Computed values

Calculations on In diffusion via vacancies in trinickel silicide (Pm-3m, cubic) (starting from In on Ni's site and a vacancy of Ni, whose lowest pair has In moved to Si's site) with r2SCAN (remark: this method missed its lab check; an upper bound) yield an activation energy of diffusion at a fixed vacancy concentration of 0.76 eV.
Calculations on Pt migration by the vacancy mechanism in Ta2C (P-3m1) (on Ta's site, paired with a vacancy of Ta) with PBEsol on r²SCAN geometries (remark: the same calculation in r2SCAN missed its lab check) yield an activation energy of diffusion at a fixed vacancy concentration of 1.79 eV.
Calculations on Si diffusion via vacancies in Ni2Al3 (P-3m1, trigonal) (on Al's site, paired with a vacancy of Al) with PBEsol on r²SCAN geometries (remark: the same calculation in r2SCAN missed its lab check) yield an activation energy of diffusion at a fixed vacancy concentration of 0.89 eV.
Calculations on Rh diffusion via vacancies in molybdenum phosphide (P-6m2, hexagonal) (on P's site, paired with a vacancy of P) with PBEsol on r²SCAN geometries (remark: the same calculation in r2SCAN missed its lab check; an upper bound) yield an activation energy of diffusion at a fixed vacancy concentration of 1.54 eV.
Calculations on Hf diffusion via vacancies in iridium oxide (P42/mnm, tetragonal) (on Ir's site, paired with a vacancy of Ir) with r2SCAN (remark: this method missed its lab check; a structure wasn't relaxed in its final electronic state) yield an activation energy of diffusion at a fixed vacancy concentration of 4.79 eV.
With optB86b-vdW on r²SCAN geometries, we obtain for Rh diffusion via vacancies in tantalum nitride (P-6m2, hexagonal) (on N's site, paired with a vacancy of N) (remark: the same calculation in r2SCAN missed its lab check) an activation energy of diffusion at a fixed vacancy concentration of 2.82 eV.
Calculations on vacancy-mediated Y diffusion on the Ti sublattice in Ti2CN (I41/amd, tetragonal) (an ordered alloy) with PBEsol on r²SCAN geometries (remark: the same calculation in r2SCAN missed its lab check) yield an activation energy of diffusion at a fixed vacancy concentration of 4.38 eV.
With PBEsol on r²SCAN geometries, we obtain for Y migration by the vacancy mechanism in Ti5Si3 (P63/mcm) (on Ti's site, paired with a vacancy of Ti) (remark: the same calculation in r2SCAN missed its lab check; an upper bound) an activation energy of diffusion at a fixed vacancy concentration of 2.74 eV.
With RPBE on r²SCAN geometries, we obtain for Mo diffusion via vacancies in rhodium aluminide (Pm-3m, cubic) (on Al's site, paired with a vacancy of Al) (remark: the same calculation in r2SCAN missed its lab check) an activation energy of diffusion at a fixed vacancy concentration of 2.75 eV.
Calculations on Zn diffusion via vacancies in divanadium nitride (P-31m, trigonal) (on V's site, paired with a vacancy of V) with r2SCAN (remark: this method missed its lab check; a structure wasn't relaxed in its final electronic state) yield an activation energy of diffusion at a fixed vacancy concentration of 2.45 eV.
Calculations on Zn diffusion via vacancies in diniobium nitride (P-31m, trigonal) (on Nb's site, paired with a vacancy of Nb) with PBEsol on r²SCAN geometries (remark: the same calculation in r2SCAN missed its lab check) yield an activation energy of diffusion at a fixed vacancy concentration of 2.94 eV.
With r2SCAN, we obtain for Os migration by the vacancy mechanism in TiB2 (P6/mmm) (on Ti's site, paired with a vacancy of Ti) (remark: this method missed its lab check; may not be converged with the cell's size) an activation energy of diffusion at a fixed vacancy concentration of 4.97 eV.